- wurtzite Al$_{0.67}$Sc$_{0.33}$N containing 16.7 at.% lanthanum relative to total cations, (0001) film at +1% biaxial strain, one quasi-random Al24Sc16La8N48 cell, single domain: PBEsol (remark: the same calculation in r2SCAN+rVV10 missed its lab check) piezoelectric constant d33,f of a clamped film (along its normal) 14.57 pm/V
- polar orthorhombic (Pca21) Hf0.5Zr0.5O2 with La on 6.25% of the cation sites and compensating vacancies on 1.56% of the O sites, (111) film at +3% biaxial strain, one quasi-random Hf15Zr15La2O63 cell, single domain, axis 1 the long one and 3 along the polarization as counted from fluorite: r2SCAN (remark: not checked against measurements; the polar phase is strongly distorted) piezoelectric constant d33,f of a clamped film (along its normal) 2.00 pm/V
- oxygen-deficient ferroelectric o-phase HfO$_2$ (Pca2_1), uncompensated, O-site vacancy fraction 1.56%, (001) film at -2% biaxial strain, Hf32O63 cell, single domain, axis 1 the long one and 3 along the polarization as counted from fluorite: LDA (remark: not checked against measurements) piezoelectric constant d33,f of a clamped film (along its normal) -2.54 pm/V
- polar orthorhombic Pca21 phase of HfO$_2$ in which aluminum replaces 12.5% of the cations, filling consecutive cation planes normal to c one at a time, and 3.12% of the oxygen atoms are removed for charge balance, stress-free, Hf28Al4O62 cell, single domain, axis 1 the long one and 3 along the polarization as counted from fluorite: PBEsol (remark: not checked against measurements) piezoelectric constant d33,f of a clamped film (along c) -3.14 pm/V
- wurtzite Al$_{0.67}$Sc$_{0.33}$N containing 8.33 at.% lanthanum relative to total cations, (0001) film at +1% biaxial strain, one quasi-random Al28Sc16La4N48 cell, single domain: r2SCAN (remark: the same calculation in r2SCAN+rVV10 missed its lab check) piezoelectric constant d33,f of a clamped film (along its normal) 13.01 pm/V
- wurtzite Al$_{0.75}$Sc$_{0.25}$N containing 8.33 at.% yttrium relative to total cations, (0001) film at -2% biaxial strain, one quasi-random Al32Sc12Y4N48 cell, single domain: r2SCAN+rVV10 (remark: this method missed its lab check) piezoelectric constant d33,f of a clamped film (along its normal) 7.11 pm/V
- polar orthorhombic (Pca21) Hf0.5Zr0.5O2 with Ga on 6.25% of the cation sites and compensating vacancies on 1.56% of the O sites, (001) film at -1% biaxial strain, one quasi-random Hf15Zr15Ga2O63 cell, single domain, axis 1 the long one and 3 along the polarization as counted from fluorite: LDA (remark: not checked against measurements) piezoelectric constant d33,f of a clamped film (along its normal) -2.09 pm/V
- polar orthorhombic Hf$_{0.5}$Zr$_{0.5}$O$_2$ (space group 29) with cation-site Y at 12.5% and compensating O vacancies on 3.12% of the O sublattice, (111) film at -2% biaxial strain, one quasi-random Hf14Zr14Y4O62 cell, single domain, axis 1 the long one and 3 along the polarization as counted from fluorite: LDA (remark: not checked against measurements) piezoelectric constant d33,f of a clamped film (along its normal) -1.98 pm/V